First-principles data

PBEsol + spin-orbit coupling run on Nb3Sb (Pm-3n) finished: ħω_p = 2.3 eV, rms Fermi velocity √⟨v_F²⟩ = 0.34 ×10⁶ m/s, sum of the spin-up and spin-down DOS at the Fermi energy = 0.30 per eV per atom, electron-phonon coupling parameter λ_ep = 0.30, electron–phonon transport coupling constant λ_tr = 0.30, energy below which phonons contribute 50% of the transport coupling constant λ_tr = 21 meV [experimental value: electron–phonon coupling constant = 0.3 (A15)]
r2SCAN meta-GGA run on Ti8CN7 (Fm-3m), C 1s photoelectron line, reference: graphite, in space group 194 finished: binding energy E_B (E_F = 0) = 282.06 eV, XPS binding energy shift = -2.34 eV, initial-state CLS = -1.09 eV, final-state contribution to the CLS = -1.25 eV
HSE06 + spin-orbit coupling run on Hf2TeS6 (C2/m) finished: undoped electrical conductivity over relaxation time at 900 K = 0.00024 ×10¹⁸ per Ω m s
r²SCAN+rVV10 and r²SCAN run on Cs2Te2 (Pbam) finished: Raman shift Δν̃ of the most intense peak = 174 1/cm, percentage of the total Raman spectral area in the strongest line = 44, Raman scattering efficiency of the most intense mode = 7300 ×10⁻⁹ per cm per sr, combined scattering efficiency of all Raman-active modes = 17000 ×10⁻⁹ per cm per sr, Tr(ε_∞)/3 = 5.03